Computed values

monoclinic Al$_{6}$GaNSb$_{6}$ (Cm, no. 8) / r2SCAN+D3(BJ) (remark: doubtful: it includes the strain energy of another functional's geometry) / formation energy from the elements: -0.22 eV per atom